{"compound": "gaseous MnO2Cl⁻", "system": "quartet, anion of: chlorodioxomanganese", "method": "ωB97X-D3(BJ)", "remark": "a ground state's spin is unsure", "Mn(center)–O(ligand) distance [angstrom]": 1.612, "r(Mn-Cl) [angstrom]": 2.231, "chlorine–manganese–oxygen angle [degrees]": 120, "angle O-Mn-O [degrees]": 120}
{"compound": "gaseous Mn(OH)⁻", "system": "sextet, anion of: hydroxomanganese", "method": "ωB97X-D3(BJ)", "r(Mn-O) [angstrom]": 1.934}
{"compound": "gaseous MnOF", "system": "name: fluorooxomanganese", "method": "ωB97X-D3(BJ)", "r(Mn-O) [angstrom]": 1.771, "r(Mn-F) [angstrom]": 1.801, "fluorine–manganese–oxygen angle [degrees]": 180}
{"compound": "gaseous MnOCl2⁺", "system": "quintet, rearranged, cation of: dichlorooxomanganese", "method": "ωB97X-D3(BJ)", "r(Mn-O) [angstrom]": 1.795, "closest Mn-Cl distance [angstrom]": 2.069}
{"compound": "gaseous Mn(O2CH)⁺", "system": "sextet, cation of: (formato)manganese", "method": "ωB97X-D3(BJ)", "Mn(center)–O(ligand) distance [angstrom]": 2.002, "angle O-Mn-O [degrees]": 66}